DFT results

compound  symmetry  case  measured  theory  result
ScTaO4  I41/a  -  -  r2SCAN  mass density 7.376 g/cm³; average distance from each atom to its closest neighbor 1.935 Å; a 4.993 Å; lattice constant c 10.47 Å; average Sc-site bond length (8 nearest neighbors) 2.226 Å
Ge3Pb3C2  R3m  -  -  r2SCAN  mass density 8.277 g/cm³; average distance from each atom to its closest neighbor 2.284 Å; a 3.521 Å; lattice constant c 48.39 Å; average Pb-site bond length (4 nearest neighbors) 3.069 Å
Zn2GeO4  Cmc21  -  Zn2GeO4 (hexagonal, R-3): density 4.82 g/cm³  r2SCAN  mass density 6.595 g/cm³; average distance from each atom to its closest neighbor 1.928 Å; a 2.862 Å; unit-cell parameter b 9.719 Å; lattice constant c 9.682 Å; average distance d_avg from Zn to the 4 nearest atoms 2.074 Å
Ag2Cu3  R-3m  -  -  r2SCAN  mass density 9.048 g/cm³; average distance from each atom to its closest neighbor 2.526 Å; a 4.856 Å; lattice constant c 10.96 Å; average Ag-site bond length (13 nearest neighbors) 2.796 Å
BaPbBiTaO6  No. 8  -  -  r2SCAN  mass density 8.812 g/cm³; average distance from each atom to its closest neighbor 2.122 Å; a 10.22 Å; unit-cell parameter b 5.950 Å; lattice constant c 6.239 Å; conventional unit cell angle β 124.4 °
Ba3Ti2O7  No. 139  -  -  HSE06  mass density 6.073 g/cm³; average distance from each atom to its closest neighbor 2.166 Å; a 3.991 Å; lattice constant c 21.28 Å; first-shell ⟨d⟩ at the Ba site 2.803 Å
AuCrO2  No. 63  -  -  PBEsol  mass density 10.08 g/cm³; average distance from each atom to its closest neighbor 2.003 Å; a 2.979 Å; unit-cell parameter b 5.014 Å; lattice constant c 12.40 Å; average Au-site bond length (2 nearest neighbors) 2.089 Å
ordered Ba0.5Sr0.5Li2  No. 71  -  -  r2SCAN  mass density 1.907 g/cm³; average distance from each atom to its closest neighbor 3.286 Å; a 5.299 Å; unit-cell parameter b 9.066 Å; lattice constant c 9.160 Å; average Li-site bond length (3 nearest neighbors) 3.059 Å
ZrVW2  No. 123  -  -  r2SCAN  mass density 12.75 g/cm³; average distance from each atom to its closest neighbor 2.730 Å; a 3.153 Å; lattice constant c 6.678 Å; average Zr-site bond length (8 nearest neighbors) 2.911 Å
Ta2W3CN4  No. 187  -  -  PBEsol  mass density 15.66 g/cm³; average distance from each atom to its closest neighbor 2.178 Å; a 2.901 Å; lattice constant c 14.28 Å; average W-site bond length (6 nearest neighbors) 2.177 Å
SnGeSSe3  No. 6  -  -  r²SCAN+D3(BJ)  mass density 5.347 g/cm³; average distance from each atom to its closest neighbor 2.538 Å; a 6.362 Å; unit-cell parameter b 3.671 Å; lattice constant c 12.24 Å; conventional unit cell angle β 90.28 °
β-W-type Nb3In  -  +0.5% (110) biaxial strain  -  r2SCAN  mass density 8.733 g/cm³; average distance from each atom to its closest neighbor 2.722 Å; smallest first-neighbour distance of niobium 2.632 Å; maximum first-shell bond length around niobium 3.284 Å; out-of-plane strain ε⊥ for the (110) orientation -0.995 %
InGaBP3  P63mc  -  -  r2SCAN  mass density 4.195 g/cm³; average distance from each atom to its closest neighbor 2.213 Å; a 3.727 Å; lattice constant c 18.97 Å; average B-site bond length (4 nearest neighbors) 2.177 Å
rhombohedral Ni3Se2  R32  -  density 7.2 g/cm³ (rhombohedral, pycnometer), a = 6.03 Å (α, heazlewoodite type, X-ray diffraction)  r2SCAN  mass density 7.463 g/cm³; average distance from each atom to its closest neighbor 2.358 Å; a 5.978 Å; lattice constant c 7.203 Å; average Ni-site bond length (8 nearest neighbors) 2.463 Å
Ti3Ag  No. 223  -  -  r2SCAN  mass density 6.239 g/cm³; average distance from each atom to its closest neighbor 2.633 Å; a 5.115 Å; average distance d_avg from Ag to the 12 nearest atoms 2.860 Å
CrC4  No. 128  -  -  PBEsol  mass density 3.644 g/cm³; average distance from each atom to its closest neighbor 1.543 Å; a 5.999 Å; lattice constant c 2.533 Å; first-shell ⟨d⟩ at the C site 1.994 Å
Ba2ScAsS6  No. 225  -  -  r2SCAN  mass density 4.109 g/cm³; average distance from each atom to its closest neighbor 2.622 Å; a 9.826 Å; average distance d_avg from S to the 2 nearest atoms 2.456 Å
Ti3S3SeTe2  No. 157  -  -  r²SCAN+D3(BJ)  mass density 4.728 g/cm³; average distance from each atom to its closest neighbor 2.500 Å; a 6.128 Å; lattice constant c 6.200 Å; average Ti-site bond length (6 nearest neighbors) 2.555 Å
LaVO4  No. 125  under an applied pressure of 3 GPa  -  r2SCAN  mass density 5.370 g/cm³; average distance from each atom to its closest neighbor 1.851 Å; average La-site bond length (8 nearest neighbors) 2.504 Å
ScInY2N4  No. 12  -  -  r2SCAN  mass density 6.135 g/cm³; average distance from each atom to its closest neighbor 2.335 Å; a 11.00 Å; unit-cell parameter b 3.365 Å; lattice constant c 5.840 Å; conventional unit cell angle β 99.79 °
RhIn2  P4/mmm  -  -  r2SCAN  mass density 8.719 g/cm³; average distance from each atom to its closest neighbor 2.744 Å; a 4.592 Å; lattice constant c 3.004 Å; average Rh-site bond length (10 nearest neighbors) 2.796 Å
HfTaTi2N4  No. 47  -  -  r2SCAN  mass density 10.23 g/cm³; average distance from each atom to its closest neighbor 2.167 Å; a 3.087 Å; unit-cell parameter b 4.349 Å; lattice constant c 6.183 Å; average Ta-site bond length (6 nearest neighbors) 2.176 Å
LaPd4Pt  No. 65  -  -  r2SCAN  mass density 11.40 g/cm³; average distance from each atom to its closest neighbor 2.749 Å; a 5.349 Å; unit-cell parameter b 9.255 Å; lattice constant c 4.471 Å; average Pt-site bond length (8 nearest neighbors) 2.687 Å
HfZrCu  I4mm  -  -  r2SCAN  mass density 9.743 g/cm³; average distance from each atom to its closest neighbor 2.825 Å; a 3.183 Å; lattice constant c 11.21 Å; average Zr-site bond length (13 nearest neighbors) 3.094 Å